First-principles data

compound & system & functional & mean Ti-N bond length between it and the substrate before the kick [angstrom] & bond length d_Ti–O to the substrate before the impulse [angstrom] & mean O-Ti bond length between it and the substrate before the kick [angstrom] & intragroup Ti-O bond length before the kick [angstrom] & net Bader charge on the group before the kick [e] & pre-kick Bader charge of the kicked Ti [e] \\
\hline
O-substituted TiN(100) (5.6 O per nm² on N sites), initially bare & recoil ejection of TiO from the surface, kick along the outward surface normal applied to TiO as a unit, bridging ligands included, 3 Ti-N, 1 Ti-O and 4 O-Ti surface bonds, Ti 0.27 Å beneath the topmost atom, 0.71 nm² supercell, T = 0 K & r²SCAN & 2.04 & 2.20 & 2.21 & 2.20 & 0.25 & 1.68 \\